Compound	Space group	Functional	Cs3AuI2–Cs3AuBr2 mixing energy (Immm endmembers as reference) [meV per atom]
Cs3AuIBr	Imm2	r2SCAN+SOC	4.019